{"compound": "monoclinic NaLiZnSe2", "space_group": "#12", "system": "(1 1 0)-oriented surface, 7.6 Å slab", "method": "r²SCAN", "CBM depth below vacuum [eV]": 2.70}
{"compound": "LiCrBr4", "system": "neutral Cr monovacancy (VCr) in a sheet, simulation box of 36 atoms", "method": "LDA", "CBM depth below vacuum [eV]": 6.46}
{"compound": "USb2O6", "space_group": "C2/m", "system": "sheet, 1 layer", "method": "rVV10", "CBM depth below vacuum [eV]": 4.34}
{"compound": "CuBiO3", "space_group": "P21/c", "system": "(001) surface, 4.2 Å film", "method": "GGA-PBEsol", "CBM depth below vacuum [eV]": 5.08}
{"compound": "trigonal CsMgTlCl6", "space_group": "#149", "system": "(11-20)-oriented surface, 13.3 Å slab", "method": "HLE16", "CBM depth below vacuum [eV]": 6.76}
{"compound": "CaO3", "system": "(010) film, approximately 9 Å thick, with S on the outermost O sites", "method": "HSE06", "CBM depth below vacuum [eV]": 3.04}
{"compound": "orthorhombic Al2Se3", "space_group": "#44", "system": "(1 1 0)-oriented surface, 18.1 Å slab", "method": "GGA-PBEsol", "CBM depth below vacuum [eV]": 4.33}
{"compound": "tetragonal Fr4OCl2", "space_group": "#139", "system": "(1 0 0)-oriented surface, 11.6 Å slab", "method": "N12", "CBM depth below vacuum [eV]": 1.35}
{"compound": "monoclinic ScBi2S4Cl", "space_group": "#12", "system": "(0 1 0)-oriented surface, 7.8 Å slab", "method": "r²SCAN+D3(BJ)-ATM", "CBM depth below vacuum [eV]": 4.48}
{"compound": "hexagonal GaAl2As3", "space_group": "#186", "system": "(10-10)-oriented surface, 3.5 Å slab", "method": "GGA-PBEsol", "CBM depth below vacuum [eV]": 3.48}
{"compound": "Sn2TeSe6", "system": "neutral Sn-on-Se antisite (next to 1 Sn and 2 Te) in a sheet, 27-atom cell", "method": "r²SCAN", "remark": "doubtful", "CBM depth below vacuum [eV]": 4.88}
{"compound": "RbK4F5", "system": "(110) film, about 11 Å thick ({321} on the underlying cubic axes), with Cs for the outermost K", "method": "GGA-PBEsol", "CBM depth below vacuum [eV]": 0.85}
{"compound": "AgS2", "space_group": "Fmmm", "system": "sheet, 2 layers", "method": "r²SCAN+D3(BJ)", "CBM depth below vacuum [eV]": 5.38}
{"compound": "tetragonal Cs2AgCuBr6", "space_group": "#139", "system": "(1 0 0)-oriented surface, 14.8 Å slab", "method": "HSE06", "CBM depth below vacuum [eV]": 5.68}
{"compound": "AuCoF6", "system": "Ni substituting for Co in a sheet, 1 in 4", "method": "r²SCAN", "CBM depth below vacuum [eV]": 7.50}
{"compound": "tetragonal LiGaO2", "space_group": "#122", "system": "(1 1 0)-oriented surface, 4.7 Å slab", "method": "r²SCAN+D3(BJ)-ATM", "CBM depth below vacuum [eV]": 3.04}
{"compound": "tetragonal Cs2AsF5", "space_group": "#107", "system": "(1 0 0)-oriented surface, 16.5 Å slab", "method": "GGA-PBEsol", "CBM depth below vacuum [eV]": 1.72}
{"compound": "tetragonal Zn3Se2Te", "space_group": "#119", "system": "(1 0 0)-oriented surface, 4.1 Å slab", "method": "r²SCAN", "CBM depth below vacuum [eV]": 3.13}
{"compound": "PdRuF6", "space_group": "R-3", "system": "(10-10) surface, 5.8 Å film", "method": "GGA-PBEsol", "CBM depth below vacuum [eV]": 6.93}
{"compound": "triclinic BaAs2Te2Se6", "space_group": "#2", "system": "(1 1 0)-oriented surface, 8.6 Å slab", "method": "r²SCAN", "CBM depth below vacuum [eV]": 3.79}
{"compound": "Ga2AlP3", "space_group": "Cc", "system": "(010) surface, 5.8 Å film", "method": "GGA-PBEsol", "CBM depth below vacuum [eV]": 5.08}
{"compound": "In3SeF7", "system": "sheet", "method": "HSE06", "remark": "doubtful", "CBM depth below vacuum [eV]": 3.99}
{"compound": "InGaSeTe", "system": "Pb substituting for In in a sheet, 1 in 9", "method": "HISS", "remark": "doubtful", "CBM depth below vacuum [eV]": 4.34}
{"compound": "tetragonal BaSr3Sb2O", "space_group": "#107", "system": "(1 0 0)-oriented surface, 9.9 Å slab", "method": "TASK", "CBM depth below vacuum [eV]": 0.68}
{"compound": "Ga3NPSb", "space_group": "P3m1", "system": "(11-20) surface, 7.5 Å film", "method": "r²SCAN", "CBM depth below vacuum [eV]": 4.33}
{"compound": "tetragonal CsKS", "space_group": "#129", "system": "(1 0 0)-oriented surface, 15.1 Å slab", "method": "r²SCAN", "CBM depth below vacuum [eV]": 0.80}
{"compound": "hexagonal ordered BaAgAs0.5Sb0.5", "space_group": "#187", "system": "(11-20)-oriented surface, 7.0 Å slab", "method": "r²SCAN", "CBM depth below vacuum [eV]": 3.44}
{"compound": "NaLiTe", "space_group": "Pnma", "system": "(010) surface, 6.8 Å film", "method": "GGA-PBEsol", "CBM depth below vacuum [eV]": 2.75}
{"compound": "hexagonal WTe2", "space_group": "#187", "system": "sheet, 3-layer slab", "method": "r²SCAN+rVV10", "remark": "doubtful", "CBM depth below vacuum [eV]": 3.78}
{"compound": "In4GaPAs4", "space_group": "Cm", "system": "(010) surface, 8.4 Å film", "method": "r²SCAN+rVV10", "CBM depth below vacuum [eV]": 3.90}
{"compound": "La2STe2", "space_group": "Cmc21", "system": "(110) surface, 8.7 Å film", "method": "vdW-DF3-opt1", "CBM depth below vacuum [eV]": 3.95}
{"compound": "trigonal ordered Rb0.5K0.5ZnP", "space_group": "#164", "system": "(11-20)-oriented surface, 8.1 Å slab", "method": "LDA", "CBM depth below vacuum [eV]": 2.21}